Relaxed structures from a DFT study of these cases:
- an N vacancy with added H near the interface of Si3N4 on the polar faces of GaN
- an N vacancy near the interface of Si3N4 on the polar faces of GaN

They can include metastable forms and reference structures, such as a clean host or a free molecule. Learned potentials proposed many of the starting structures, and made any amorphous part.

A periodic cell (Ga75H22N145Si50, charge +1, net moment 1 μB), relaxed in r2SCAN:
292
Lattice="11.4786 0 0 -0.4415 11.4701 0 -0.2932 -0.2245 23.9293" pbc="T T T"
H 7.259 10.305 0.018
N 10.157 1.223 0.402
N 0.058 6.608 0.524
N 0.8 3.49 0.693
N 9.203 4.411 0.686
N 3.049 5.75 0.747
N 1.734 0.452 0.758
N 7.024 1.969 0.789
N 6.178 5.01 0.771
N 2.192 8.85 0.814
N 10.568 9.638 0.761
N 4.323 11.085 0.801
N 3.955 2.721 0.905
N 8.333 7.37 0.919
N 5.273 8.071 0.886
N 7.427 10.401 1.007
Ga 0.416 1.645 1.326
Ga 8.764 2.492 1.254
Ga 10.158 7.847 1.349
Ga 0.876 10.199 1.348
Ga 9.243 10.962 1.306
Ga 2.608 4.051 1.415
Ga 10.998 4.826 1.372
Ga 4.75 6.252 1.384
Ga 1.808 7.027 1.354
Ga 6.552 0.28 1.457
Ga 3.408 0.905 1.456
Ga 5.786 3.201 1.465
Ga 7.886 5.585 1.481
Ga 3.937 9.333 1.5
Ga 7.008 8.611 1.557
N 0.376 1.729 3.299
N 8.821 2.501 3.263
N 11.002 4.812 3.292
N 1.719 7.08 3.322
N 10.133 7.843 3.299
N 0.839 10.129 3.324
N 9.238 10.932 3.282
N 6.553 0.2 3.402
N 3.489 0.946 3.398
N 5.695 3.267 3.398
N 2.585 3.998 3.358
N 7.902 5.554 3.388
N 4.816 6.306 3.351
N 3.927 9.361 3.411
N 7.016 8.606 3.457
Ga 1.701 0.447 3.987
Ga 10.114 1.229 3.983
Ga 7.043 1.991 3.982
Ga 3.923 2.736 4.015
Ga 0.827 3.494 3.98
Ga 9.24 4.263 3.973
Ga 6.123 5.043 4.027
Ga 3.037 5.794 3.982
Ga -0.029 6.586 3.993
Ga 8.375 7.341 4.021
Ga 2.136 8.861 4.008
Ga 10.557 9.648 3.962
Ga 7.472 10.423 4.006
Ga 5.241 8.073 4.051
Ga 4.362 11.156 4.057
N 10.11 1.219 5.943
N 7.026 1.984 5.939
N 0.826 3.503 5.933
N 9.234 4.272 5.921
N 3.034 5.798 5.936
N -0.05 6.574 5.938
N 10.546 9.645 5.92
N 1.701 0.454 5.951
N 3.916 2.743 5.963
N 6.129 5.038 5.961
N 8.36 7.345 5.954
N 5.238 8.089 5.981
N 2.14 8.87 5.953
N 7.468 10.41 5.953
N 4.357 11.157 5.995
Ga 6.574 0.204 6.603
Ga 3.46 0.965 6.617
Ga 0.394 1.727 6.621
Ga 8.783 2.49 6.587
Ga 5.687 3.244 6.59
Ga 2.589 4.017 6.598
Ga 10.998 4.783 6.584
Ga 7.903 5.551 6.562
Ga 4.795 6.298 6.603
Ga 1.723 7.081 6.586
Ga 10.122 7.874 6.593
Ga 7.016 8.621 6.576
Ga 3.905 9.367 6.606
Ga 0.823 10.148 6.617
Ga 9.231 10.906 6.606
N 8.77 2.494 8.537
N 5.676 3.235 8.54
N 11.003 4.787 8.534
N 7.891 5.562 8.497
N 4.795 6.286 8.545
N 1.725 7.085 8.527
N 10.12 7.901 8.542
N 7.004 8.624 8.517
N 3.9 9.354 8.544
N 6.557 0.191 8.56
N 3.455 0.966 8.571
N 0.398 1.725 8.591
N 2.585 4.015 8.553
N 0.826 10.147 8.586
N 9.224 10.906 8.565
Ga 9.216 4.298 9.128
Ga -0.046 6.598 9.137
Ga 8.344 7.352 9.119
Ga 5.241 8.08 9.141
Ga 10.095 1.224 9.196
Ga 7.002 1.976 9.189
Ga 3.906 2.749 9.216
Ga 0.841 3.512 9.241
Ga 6.138 5.015 9.156
Ga 3.019 5.797 9.199
Ga 2.142 8.856 9.219
Ga 7.452 10.393 9.188
Ga 4.326 11.138 9.173
Ga 1.717 0.441 9.281
Ga 10.555 9.677 9.281
N 8.348 7.375 11.035
N 10.068 1.241 11.137
N 9.203 4.337 11.052
N 6.146 4.983 11.107
N 3.007 5.798 11.145
N -0.057 6.633 11.057
N 5.247 8.043 11.077
N 4.28 11.091 11.11
N 6.997 1.957 11.159
N 3.9 2.756 11.172
N 0.831 3.525 11.237
N 2.147 8.83 11.176
N 7.432 10.39 11.156
N 1.724 0.428 11.266
N 10.558 9.74 11.314
Ga 6.478 0.151 11.718
Ga 8.777 2.562 11.701
Ga 10.964 4.865 11.654
Ga 7.875 5.62 11.715
Ga 4.799 6.246 11.705
Ga 10.094 7.896 11.732
Ga 7 8.584 11.705
Ga 3.933 9.279 11.748
Ga 5.673 3.217 11.777
Ga 1.677 7.049 11.815
Ga 3.497 0.964 11.86
Ga 0.355 1.71 11.854
Ga 2.604 4.048 11.925
Ga 9.129 10.997 11.865
Ga 0.931 10.103 12.005
H 3.793 1.127 13.45
H 0.215 1.521 13.393
N 6.089 -0.024 13.549
N 8.938 2.947 13.557
N 10.791 5.197 13.589
N 8.078 5.771 13.634
N 5.004 6.091 13.604
N 9.991 7.818 13.633
N 6.975 8.275 13.597
N 1.398 7.126 13.739
N 4.051 8.674 13.744
N 2.943 4.257 13.806
N 9.01 -0.009 13.938
N 5.567 3.128 13.87
H -0.017 4.534 14.007
N 1.561 9.818 13.96
H 6.538 3.371 14.101
Si 9.146 4.569 14.085
Si 8.394 7.413 14.149
H 4.262 9.613 14.12
Si 5.485 7.601 14.193
Si -0.221 6.835 14.262
Si 4.548 4.638 14.358
H 0.427 2.655 14.459
Si 2.376 8.337 14.481
H 9.308 10.96 14.482
Si 5.566 1.312 14.565
Si 6.944 11.165 14.623
Si 8.813 1.708 14.714
N 0.537 3.39 15.163
N 7.231 1.365 15.28
Si 2.163 3.889 15.27
Si 0.884 10.594 15.253
N 1.502 0.801 15.529
N 10.655 10.632 15.676
N 9.202 4.331 15.757
N 4.63 0.442 15.913
N 10.075 1.832 15.919
N 3.342 2.72 15.873
N 5.675 7.637 15.908
N 8.457 7.847 15.863
N 6.576 10.166 15.938
N -0.388 6.789 16.018
N 4.694 4.816 16.097
Si 10.604 3.454 16.184
N 2.786 8.044 16.176
Si -0.128 0.794 16.277
Si 3 1.158 16.31
H 9.039 5.126 16.36
N 1.945 5.248 16.395
Si 7.02 8.575 16.44
Si 9.801 7.58 16.894
Si 4.354 7.921 16.899
N 1.276 10.027 16.901
Si 5.249 10.855 16.921
Si 4.517 3.328 16.989
H 6.388 2.039 17.079
Si 0.502 5.755 17.147
Si 3.433 5.377 17.206
Si -0.375 10.187 17.295
N 4.235 9.565 17.548
N 11.078 4.207 17.63
Si 2.5 9.175 17.614
N 5.664 2.346 17.735
H 6.822 6.032 17.824
N 10.303 8.902 17.944
N -0.165 0.302 18.006
N 2.576 1.312 17.978
N 9.41 6.431 18.096
N 4.038 6.689 18.103
N 6.805 0.107 18.19
N 3.469 3.986 18.217
N 7.056 8.747 18.155
H 1.924 0.622 18.328
H 8.732 2.164 18.584
N 0.62 6.736 18.605
Si 7.931 5.998 18.789
Si 7.33 10.343 18.874
Si 2.685 2.695 18.974
N 9.619 2.203 19.081
Si 10.062 3.879 19.053
Si 5.871 1.267 19.169
N 8.379 4.443 19.347
Si 10.3 0.663 19.385
Si 10.575 6.506 19.377
N 2.083 8.888 19.37
N 8.937 10.643 19.477
Si 10.094 9.288 19.638
Si 6.473 8.118 19.719
Si 4.287 6.271 19.812
Si 1.611 7.295 19.947
N 4.909 -0.067 19.984
N 3.849 2.303 20.146
N 1.342 3.021 20.056
N 5.442 4.913 20.14
N 10.955 4.963 20.108
N 7.495 6.869 20.24
N 2.563 5.863 20.294
N 9.916 7.76 20.33
N 4.868 7.909 20.283
N 6.596 9.747 20.315
N 6.428 2.478 20.366
Si 7.142 4.038 20.431
Si 1.171 4.673 20.531
N -0.057 9.902 20.608
Si 1.677 10.118 20.644
N 2.069 0.404 20.733
Si 4.94 3.384 20.745
Si 4.74 9.732 20.809
Si 3.743 0.77 20.874
N 10.854 0.898 21.094
H -0.45 10.703 21.121
Si 0.949 1.665 21.181
Si 8.686 7.377 21.456
N 0.715 7.348 21.594
H 0.181 8.222 21.566
N 3.104 9.896 21.712
Si 7.219 10.068 21.913
N 8.273 0.267 22.149
N 7.379 4.352 22.158
N 0.851 4.774 22.334
N 8.197 8.742 22.311
N 4.669 3.683 22.418
N 9.555 6.021 22.359
N 5.505 10.089 22.417
H 7.471 0.791 22.521
N 4.177 0.954 22.523
Si 9.703 1.234 22.46
N 9.992 3.042 22.459
H 5.546 6.19 22.581
Si -0.201 6.26 22.657
Si 8.943 4.409 22.849
Si 0.247 3.148 22.897
H 1.719 4.979 22.882
Si 5.868 4.796 22.953
Si 4.061 10.808 22.989
Si 3.694 2.466 23.119
H 1.975 8.627 23.722
H 10.19 9.398 23.67
H 7.976 7.302 23.839
H 5.02 7.924 23.797

A periodic cell (Ga75H22N145Si50, charge +2), relaxed in r2SCAN:
292
Lattice="11.4786 0 0 -0.4415 11.4701 0 -0.2932 -0.2245 23.9293" pbc="T T T"
H 7.18 10.401 0.003
N 10.08 1.24 0.371
N 0.055 6.604 0.526
N 6.677 2.064 0.627
N 1.699 0.463 0.743
N 0.807 3.485 0.669
N 9.184 4.421 0.664
N 3.061 5.753 0.73
N 6.202 5.063 0.805
N 2.162 8.84 0.818
N 10.545 9.662 0.752
N 4.279 11.044 0.799
N 4.057 2.695 0.907
N 8.33 7.419 0.909
N 5.259 8.096 0.882
N 7.376 10.473 0.991
Ga 8.664 2.523 1.138
Ga 0.381 1.656 1.313
Ga 2.663 4.014 1.326
Ga 10.161 7.866 1.346
Ga 0.856 10.206 1.345
Ga 9.211 10.973 1.299
Ga 3.373 0.922 1.437
Ga 11.004 4.821 1.363
Ga 4.744 6.292 1.384
Ga 1.801 7.008 1.36
Ga 6.448 0.281 1.467
Ga 7.908 5.642 1.49
Ga 6.99 8.654 1.542
Ga 3.895 9.313 1.524
Ga 5.721 3.397 1.715
N 8.726 2.497 3.153
N 0.337 1.737 3.279
N 2.582 3.989 3.303
N 10.979 4.807 3.276
N 1.704 7.073 3.32
N 10.123 7.852 3.292
N 0.819 10.133 3.316
N 9.208 10.938 3.266
N 6.515 0.235 3.385
N 3.457 0.952 3.389
N 7.892 5.578 3.391
N 4.804 6.318 3.352
N 6.996 8.627 3.443
N 3.902 9.365 3.424
N 5.683 3.304 3.549
Ga 10.07 1.242 3.944
Ga 9.211 4.261 3.943
Ga 1.668 0.45 3.983
Ga 7.022 1.989 4.038
Ga 3.868 2.731 4.048
Ga 0.82 3.5 3.956
Ga 3.023 5.784 3.973
Ga -0.048 6.586 3.99
Ga 8.366 7.369 4.024
Ga 2.109 8.858 4.015
Ga 10.538 9.658 3.961
Ga 7.446 10.437 4.002
Ga 6.123 5.111 4.094
Ga 5.223 8.088 4.059
Ga 4.32 11.164 4.065
N 1.68 0.458 5.943
N 10.082 1.233 5.907
N 0.815 3.508 5.91
N 9.214 4.265 5.892
N 3.021 5.796 5.927
N -0.069 6.576 5.93
N 10.526 9.654 5.913
N 7.444 10.42 5.942
N 7.011 1.984 5.964
N 3.893 2.745 5.98
N 6.119 5.058 6.001
N 8.346 7.355 5.951
N 5.223 8.096 5.984
N 2.12 8.872 5.954
N 4.338 11.165 5.994
Ga 6.552 0.202 6.623
Ga 3.436 0.966 6.631
Ga 0.372 1.734 6.606
Ga 8.772 2.495 6.599
Ga 5.667 3.254 6.606
Ga 2.568 4.024 6.609
Ga 10.982 4.782 6.571
Ga 7.902 5.561 6.574
Ga 4.772 6.311 6.623
Ga 1.708 7.079 6.586
Ga 10.109 7.882 6.594
Ga 7.001 8.628 6.583
Ga 3.886 9.371 6.611
Ga 0.803 10.152 6.62
Ga 9.211 10.918 6.596
N 8.761 2.497 8.539
N 5.664 3.237 8.547
N 10.991 4.787 8.52
N 7.887 5.564 8.501
N 1.715 7.084 8.523
N 10.111 7.904 8.538
N 6.994 8.627 8.518
N 3.888 9.356 8.545
N 6.543 0.191 8.569
N 3.442 0.966 8.576
N 0.384 1.728 8.577
N 2.573 4.018 8.557
N 4.781 6.29 8.557
N 0.815 10.149 8.583
N 9.211 10.911 8.554
Ga 9.21 4.3 9.135
Ga -0.056 6.597 9.134
Ga 8.337 7.356 9.124
Ga 10.086 1.225 9.198
Ga 6.991 1.978 9.197
Ga 3.894 2.75 9.225
Ga 0.828 3.511 9.241
Ga 6.13 5.019 9.162
Ga 3.007 5.798 9.21
Ga 5.231 8.085 9.15
Ga 2.13 8.856 9.221
Ga 7.444 10.396 9.194
Ga 4.312 11.139 9.185
Ga 1.702 0.443 9.283
Ga 10.543 9.68 9.28
N 8.344 7.375 11.037
N 10.064 1.239 11.136
N 9.2 4.335 11.055
N 6.142 4.981 11.11
N -0.061 6.63 11.053
N 5.244 8.043 11.083
N 4.274 11.089 11.118
N 6.992 1.956 11.162
N 3.895 2.754 11.177
N 0.826 3.522 11.236
N 3.002 5.795 11.152
N 2.143 8.829 11.176
N 7.428 10.39 11.159
N 1.716 0.427 11.264
N 10.552 9.739 11.311
Ga 6.473 0.149 11.723
Ga 8.774 2.559 11.704
Ga 10.961 4.864 11.655
Ga 7.872 5.618 11.717
Ga 4.795 6.244 11.711
Ga 10.092 7.894 11.732
Ga 6.997 8.583 11.709
Ga 5.668 3.214 11.781
Ga 1.673 7.048 11.816
Ga 3.928 9.277 11.755
Ga 3.489 0.961 11.868
Ga 0.35 1.708 11.856
Ga 2.601 4.045 11.933
Ga 9.125 10.996 11.868
Ga 0.926 10.102 12.004
H 0.214 1.516 13.396
H 3.776 1.119 13.455
N 6.094 -0.025 13.556
N 8.942 2.941 13.559
N 10.796 5.191 13.59
N 8.082 5.766 13.634
N 5.007 6.084 13.61
N 9.998 7.812 13.632
N 6.979 8.271 13.601
N 1.404 7.122 13.741
N 4.056 8.668 13.749
N 2.952 4.243 13.815
N 9.017 -0.015 13.939
N 5.575 3.119 13.876
H -0.01 4.529 14.005
N 1.571 9.816 13.96
H 6.548 3.363 14.1
Si 9.15 4.563 14.085
Si 8.4 7.407 14.147
H 4.268 9.607 14.123
Si 5.49 7.593 14.196
Si -0.215 6.829 14.26
Si 4.558 4.629 14.365
H 0.436 2.654 14.458
Si 2.382 8.332 14.483
H 9.317 10.955 14.481
Si 5.582 1.309 14.576
Si 6.953 11.159 14.625
Si 8.822 1.703 14.717
N 0.547 3.385 15.168
N 7.242 1.357 15.291
Si 2.175 3.875 15.28
Si 0.902 10.599 15.252
N 1.522 0.804 15.545
N 10.673 10.636 15.672
N 9.208 4.327 15.758
N 4.645 0.437 15.926
N 10.083 1.828 15.923
N 3.356 2.713 15.894
N 5.684 7.626 15.911
N 8.468 7.839 15.861
N 6.586 10.156 15.94
N -0.375 6.78 16.018
N 4.711 4.804 16.107
Si 10.611 3.451 16.181
N 2.796 8.036 16.182
Si -0.112 0.797 16.275
Si 3.019 1.15 16.332
H 9.047 5.125 16.357
N 1.96 5.232 16.408
Si 7.031 8.563 16.435
Si 9.814 7.576 16.886
Si 4.365 7.908 16.904
N 1.295 10.029 16.901
Si 5.259 10.84 16.92
Si 4.537 3.319 17.003
H 6.402 2.026 17.095
Si 0.514 5.747 17.146
Si 3.448 5.361 17.215
Si -0.357 10.187 17.287
N 11.082 4.202 17.63
Si 2.513 9.171 17.611
N 4.25 9.553 17.558
N 5.685 2.34 17.758
H 6.818 6.035 17.843
N 10.326 8.896 17.934
N -0.144 0.303 18.005
N 2.619 1.297 18.013
N 9.419 6.431 18.094
N 4.053 6.673 18.111
N 6.821 0.089 18.192
N 3.498 3.976 18.239
N 7.072 8.731 18.153
H 1.952 0.615 18.349
H 8.766 2.153 18.52
N 0.634 6.727 18.608
Si 7.944 6 18.788
Si 7.349 10.325 18.866
Si 2.713 2.689 19.001
Si 10.063 3.875 19.045
N 9.616 2.195 19.081
Si 5.903 1.244 19.169
N 8.375 4.436 19.335
Si 10.309 0.659 19.371
Si 10.586 6.504 19.371
N 2.1 8.886 19.371
N 8.954 10.634 19.46
Si 10.115 9.288 19.621
Si 6.485 8.103 19.711
Si 4.288 6.25 19.816
Si 1.625 7.294 19.945
N 4.92 -0.06 20.006
N 1.338 3.013 20.047
N 10.951 4.958 20.107
N 3.823 2.329 20.241
N 5.432 4.888 20.208
N 7.514 6.865 20.249
N 2.569 5.855 20.299
N 9.938 7.765 20.324
N 4.882 7.888 20.28
N 6.606 9.736 20.31
N 6.455 2.448 20.393
Si 7.145 4.039 20.426
Si 1.17 4.67 20.514
N -0.036 9.914 20.588
Si 1.696 10.115 20.648
N 2.108 0.4 20.82
Si 4.964 3.349 20.82
Si 4.754 9.702 20.794
Si 3.781 0.788 20.937
N 10.862 0.905 21.087
H -0.437 10.697 21.117
Si 0.956 1.659 21.169
Si 8.712 7.387 21.45
N 0.734 7.356 21.598
H 0.196 8.227 21.565
N 3.116 9.857 21.715
H 7.46 0.878 21.852
Si 7.229 10.042 21.91
N 8.257 0.271 22.075
N 7.421 4.379 22.149
N 0.86 4.773 22.324
N 8.238 8.751 22.317
Si 9.681 1.238 22.421
N 9.996 3.047 22.439
N 9.584 6.04 22.357
N 5.522 9.991 22.425
N 4.859 3.558 22.523
N 4.33 0.873 22.559
H 5.519 6.181 22.589
Si -0.177 6.271 22.655
Si 8.974 4.438 22.825
Si 0.239 3.154 22.88
H 1.733 4.977 22.866
Si 5.929 4.817 22.97
Si 4.076 10.694 22.988
Si 4.835 2.159 23.489
H 1.954 8.612 23.726
H 10.164 9.411 23.661
H 7.982 7.351 23.826
H 4.995 7.957 23.793

A periodic cell (Ga75H22N145Si50), relaxed in r2SCAN:
292
Lattice="11.4786 0 0 -0.4415 11.4701 0 -0.2932 -0.2245 23.9293" pbc="T T T"
H 7.211 10.318 0.023
N 10.144 1.231 0.411
N 0.036 6.615 0.525
N 0.76 3.503 0.697
N 9.175 4.421 0.695
N 1.713 0.45 0.758
N 7.013 1.967 0.8
N 3.905 2.712 0.844
N 6.137 5.003 0.758
N 3.02 5.752 0.754
N 2.173 8.852 0.815
N 10.547 9.638 0.762
N 4.319 11.08 0.805
N 8.306 7.366 0.916
N 5.252 8.069 0.887
N 7.412 10.401 1.008
Ga 8.748 2.497 1.243
Ga 0.4 1.655 1.314
Ga 10.133 7.846 1.339
Ga 0.856 10.2 1.341
Ga 9.226 10.971 1.295
Ga 3.398 0.918 1.423
Ga 5.72 3.179 1.399
Ga 2.587 4.034 1.387
Ga 10.972 4.833 1.371
Ga 4.725 6.247 1.374
Ga 1.784 7.029 1.352
Ga 6.536 0.283 1.456
Ga 7.842 5.578 1.469
Ga 3.919 9.336 1.496
Ga 6.988 8.613 1.55
N 0.361 1.73 3.298
N 8.805 2.504 3.263
N 2.566 3.998 3.349
N 10.982 4.817 3.295
N 4.796 6.307 3.348
N 1.699 7.083 3.324
N 10.112 7.843 3.296
N 0.821 10.129 3.322
N 9.221 10.933 3.279
N 6.537 0.199 3.405
N 3.473 0.945 3.384
N 5.669 3.265 3.367
N 7.877 5.555 3.382
N 3.909 9.36 3.411
N 6.999 8.607 3.455
Ga 1.688 0.45 3.971
Ga 10.098 1.232 3.974
Ga 7.02 1.999 3.957
Ga 3.905 2.735 3.995
Ga 0.811 3.497 3.969
Ga 9.219 4.266 3.964
Ga 6.098 5.033 4.008
Ga 3.018 5.791 3.968
Ga -0.048 6.589 3.989
Ga 8.354 7.339 4.011
Ga 5.223 8.072 4.043
Ga 2.12 8.862 4.002
Ga 10.538 9.649 3.954
Ga 7.457 10.424 3.999
Ga 4.344 11.159 4.045
N 1.688 0.454 5.944
N 10.096 1.22 5.941
N 7.011 1.987 5.928
N 0.812 3.504 5.928
N 9.22 4.274 5.918
N 3.02 5.798 5.93
N -0.064 6.576 5.938
N 10.532 9.645 5.917
N 3.902 2.743 5.954
N 6.114 5.036 5.951
N 8.346 7.344 5.95
N 5.225 8.088 5.978
N 2.127 8.871 5.951
N 7.456 10.411 5.951
N 4.343 11.158 5.99
Ga 6.561 0.207 6.591
Ga 3.447 0.966 6.607
Ga 0.381 1.728 6.611
Ga 8.768 2.491 6.576
Ga 5.673 3.243 6.579
Ga 2.577 4.017 6.587
Ga 10.984 4.783 6.577
Ga 7.886 5.551 6.553
Ga 4.782 6.296 6.594
Ga 1.711 7.081 6.58
Ga 10.108 7.875 6.587
Ga 7.003 8.622 6.57
Ga 3.893 9.368 6.599
Ga 0.81 10.148 6.608
Ga 9.218 10.907 6.599
N 8.761 2.495 8.53
N 5.666 3.235 8.534
N 2.577 4.016 8.546
N 10.994 4.788 8.53
N 7.881 5.562 8.492
N 4.787 6.285 8.54
N 1.717 7.085 8.523
N 10.111 7.901 8.539
N 6.996 8.624 8.514
N 3.891 9.354 8.54
N 6.548 0.192 8.554
N 3.446 0.966 8.565
N 0.389 1.726 8.585
N 0.817 10.145 8.58
N 9.215 10.906 8.562
Ga 9.207 4.298 9.123
Ga -0.054 6.598 9.132
Ga 8.335 7.351 9.115
Ga 5.233 8.08 9.136
Ga 10.087 1.225 9.19
Ga 6.993 1.978 9.183
Ga 3.898 2.748 9.21
Ga 0.834 3.511 9.235
Ga 6.129 5.014 9.152
Ga 3.012 5.796 9.194
Ga 2.134 8.856 9.214
Ga 7.443 10.395 9.184
Ga 4.318 11.139 9.169
Ga 1.707 0.44 9.273
Ga 10.546 9.676 9.277
N 9.2 4.338 11.049
N 8.345 7.374 11.032
N 10.063 1.241 11.132
N 6.142 4.982 11.106
N 3.005 5.798 11.141
N -0.059 6.632 11.053
N 5.245 8.044 11.073
N 4.277 11.092 11.107
N 6.993 1.959 11.154
N 3.895 2.754 11.166
N 0.828 3.525 11.233
N 2.145 8.831 11.173
N 7.427 10.393 11.156
N 1.715 0.424 11.253
N 10.553 9.739 11.312
Ga 6.473 0.155 11.72
Ga 8.774 2.563 11.7
Ga 10.962 4.865 11.653
Ga 7.873 5.62 11.717
Ga 4.797 6.248 11.704
Ga 10.091 7.894 11.732
Ga 6.999 8.584 11.703
Ga 3.931 9.281 11.747
Ga 0.352 1.708 11.848
Ga 5.666 3.214 11.775
Ga 1.676 7.049 11.814
Ga 3.485 0.96 11.861
Ga 2.603 4.048 11.924
Ga 9.125 10.998 11.865
Ga 0.928 10.103 12.006
H 3.728 1.108 13.439
H 0.219 1.52 13.387
N 6.096 -0.004 13.555
N 8.948 2.948 13.555
N 10.798 5.197 13.587
N 8.085 5.77 13.636
N 5.009 6.096 13.602
N 9.997 7.815 13.632
N 6.984 8.275 13.595
N 1.404 7.125 13.737
N 4.057 8.678 13.742
N 2.948 4.262 13.803
N 9.023 -0.01 13.936
N 5.573 3.128 13.871
H -0.011 4.532 14.008
N 1.561 9.814 13.96
H 6.545 3.377 14.091
Si 9.156 4.569 14.089
H 4.264 9.616 14.123
Si 8.401 7.414 14.155
Si 5.493 7.605 14.197
Si -0.214 6.834 14.265
Si 4.552 4.644 14.359
H 0.44 2.654 14.467
Si 2.381 8.336 14.485
H 9.32 10.959 14.483
Si 5.599 1.324 14.594
Si 6.957 11.17 14.625
Si 8.836 1.71 14.717
N 0.547 3.396 15.163
N 7.257 1.37 15.284
Si 2.173 3.893 15.273
Si 0.891 10.593 15.258
N 1.514 0.8 15.524
N 10.665 10.635 15.685
N 9.216 4.331 15.759
N 4.649 0.453 15.918
N 10.095 1.833 15.916
N 3.355 2.724 15.867
N 5.69 7.644 15.908
N 8.469 7.848 15.867
N 6.59 10.175 15.939
N -0.377 6.789 16.019
N 4.701 4.823 16.092
Si 10.617 3.454 16.194
N 2.796 8.039 16.173
Si -0.112 0.795 16.291
Si 3.011 1.163 16.307
H 9.048 5.122 16.366
N 1.957 5.25 16.395
Si 7.035 8.585 16.447
Si 9.815 7.583 16.904
Si 4.365 7.921 16.899
N 1.288 10.019 16.899
Si 5.268 10.864 16.94
Si 4.534 3.334 16.985
H 6.442 2.074 17.105
Si 3.443 5.376 17.213
Si 0.516 5.756 17.154
Si -0.361 10.191 17.306
N 4.245 9.566 17.535
N -0.382 4.206 17.636
Si 2.513 9.175 17.622
N 5.689 2.369 17.73
H 6.857 6.023 17.825
N -0.136 0.308 18.014
N 2.574 1.314 17.967
N 10.313 8.906 17.95
N 9.437 6.427 18.101
N 4.054 6.688 18.103
N 6.793 0.122 18.207
N 3.482 3.981 18.214
N 7.077 8.767 18.155
H 1.929 0.624 18.328
N 0.642 6.745 18.602
H 8.693 2.162 18.844
Si 7.959 5.993 18.798
Si 7.345 10.371 18.889
Si 2.73 2.676 18.986
N 9.672 2.207 19.11
Si 10.094 3.878 19.074
Si 5.809 1.294 19.194
Si 10.368 0.672 19.433
N 8.412 4.446 19.374
Si 10.605 6.505 19.387
N 2.109 8.885 19.373
N 8.966 10.662 19.488
Si 6.502 8.126 19.714
Si 10.113 9.296 19.651
Si 4.311 6.265 19.816
N 4.925 -0.136 19.995
N 4.009 2.207 20.024
Si 1.632 7.297 19.953
N 1.452 3.026 20.114
N 5.459 4.9 20.129
N 11.004 4.961 20.113
N 7.515 6.872 20.236
N 2.59 5.875 20.304
N 9.934 7.761 20.332
N 4.897 7.902 20.274
N 6.632 9.742 20.325
N 6.481 2.477 20.381
Si 7.152 4.049 20.444
Si 1.222 4.667 20.563
N -0.03 9.905 20.609
Si 1.71 10.118 20.657
N 2.116 0.394 20.75
Si 4.969 3.363 20.759
Si 4.759 9.701 20.828
Si 3.79 0.733 20.896
N 10.937 0.9 21.135
H -0.409 10.728 21.109
Si 1.082 1.705 21.338
Si 8.703 7.374 21.458
N 0.722 7.347 21.596
H 0.199 8.227 21.569
N 3.125 9.852 21.739
Si 7.246 10.061 21.923
N 8.303 0.259 22.142
N 7.341 4.391 22.17
N 8.225 8.735 22.323
Si 9.732 1.241 22.448
N 4.61 3.661 22.396
N 0.848 4.783 22.353
N 9.552 6.017 22.355
N 5.534 10.052 22.436
H 7.492 0.8 22.464
N 4.264 0.947 22.523
N 9.928 3.056 22.458
H 5.461 6.179 22.578
Si -0.204 6.256 22.653
Si 0.192 3.159 22.892
Si 8.904 4.417 22.855
Si 5.795 4.781 22.935
H 1.704 4.972 22.926
Si 3.476 2.434 23.001
Si 4.094 10.808 22.988
H 1.965 8.632 23.724
H 10.165 9.396 23.671
H 7.952 7.303 23.836
H 5.001 7.926 23.798
